## oxygen vacancy in 3:1:2 amorphous In-Hf-Zn oxide (In:Hf:Zn cation ratio), site-averaged
HSE06 results
remark: a learned potential made the glass; not checked against measurements; the RPA puts such levels lower in energy; some of its traps are shallow in r2SCAN, and may ionise in a larger cell; leaves out sites that trap nothing; at some sites another trap is over 1 eV lower
(+2/0) charge transition level below the CBM: -0.31 eV
+2/0 defect level depth below the conduction band edge (positive = below EC), after any hop to a lower-energy site in each charge state: -0.40 eV
ε(+2/0) referenced downward from E_CBM, both charge states constrained to one site: 0.10 eV

## chlorine interstitial (Cl_i) in low-density amorphous InGaZnO4, density 4.75 g/cc, Fermi level at the conduction band edge, relative to ½Cl2
HSE06 results
remark: a learned potential made the glass; not checked against measurements
σ of the defect formation energy E^f over all sampled sites for q = -1: 0.28 eV

## tetragonal strontium titanate, Tc_Ti, charge -1, spin 1, about C2h symmetry, nucleus: O with 1 Ti at 1.87 Å, 1 Tc at 2.01 Å and 2 Sr at 2.70 to 2.71 Å, 2.01 Å from the atom with the most spin, mean of 2 alike
PBEsol on HSE06 geometries results
remark: some of the distortion may be the host's own
isotropic hyperfine interaction with the oxygen-17 nucleus: 1.05 MHz
¹⁷O dipolar hyperfine coupling T (A∥ = a_iso + 2T): 1.79 MHz
eQV_zz/h at the ¹⁷O nucleus: -1.85 MHz
net unpaired spin inside the atomic Voronoi polyhedron: 0.052 electrons

## α-cristobalite SiO2(101) with 4.9 single silanols per nm², band of the antisymmetric C-H stretch of CH3 bonded to N (the lower in wavenumber of 2 such; 6 modes per cell) at the reacting site after the step O-Mo(NMe2)3* → O-MoH(NMe2)2* + MeN=CH2 (earlier: Mo(NMe2)4 binds at O-H and loses NMe2 as HNMe2), 1.6 nm² cell
r2SCAN+rVV10 results
remark: the product may have lower forms
d_avg of the bonds involved in the stretching mode: 1.096 Å
Cartesian spring constant between the bonded atoms along the internuclear axis: 29.0 eV/Å²

## HF2⁻-induced splitting of Si(OH)2F-OSiH3 (SiO2 model cluster) at its Si–O bond under aqueous conditions, no further explicit waters, etchant at 1 mol/L, associative path
ωB97M-V/SMD//B3LYP-D4 results
remark: this method missed its lab check; with so few waters the separated reactants lie too high, so the etchant seems too reactive
electronic energy ΔE of the prereaction complex referenced to the free reactants: -52.9 kJ mol⁻¹
electronic energy of TS1 (Si–F bond formation) relative to the isolated reactants: -44.4 kJ mol⁻¹
electronic energy of the adduct intermediate relative to the separated reactants: -66.5 kJ mol⁻¹
ΔE(TS2, Si–O cleavage + H transfer) vs. separated reactants: -30.6 kJ mol⁻¹
electronic energy of the exit-channel complex relative to the separated-reactant asymptote: -84.8 kJ mol⁻¹

## a-GaZnO (Ga:Zn = 2:1), Ga atom (bonded to 4 O; 3.24 Å from the defect) at interstitial H (charge +1; as a hydroxyl; nearest metals Zn at 2.3 Å, Ga at 2.4 Å, Zn at 2.5 Å, Ga at 2.7 Å and Ga at 3.2 Å)
LAK on r2SCAN geometries results
remark: such values missed their lab check; a learned potential made the glass; includes a lasting rearrangement of the glass
⁷¹Ga C_Q: -15.8 MHz

## isolated Ta adatom on Ir(111) under 3% biaxial tensile strain
transition-state theory on r2SCAN+rVV10 results
remark: not checked against measurements
jump rate per path along the easiest diffusion direction at 25 °C: 240 s⁻¹
jump rate per path along the easiest diffusion direction at 100 °C: 25000 s⁻¹
jump rate per path along the easiest diffusion direction at 250 °C: 4.9e+06 s⁻¹
jump rate per path along the easiest diffusion direction at 400 °C: 9.2e+07 s⁻¹

## monoclinic hafnium oxide [P2_1/c, #14], Sc_Hf-W_Hf associate, charge -1, spin 1, about C1 symmetry, nucleus: Hf with 7 O at 2.04 to 2.24 Å, 3.41 Å from the atom with the most spin
r2SCAN on HSE06 geometries results
net unpaired spin inside the atomic Voronoi polyhedron: 0.004 electrons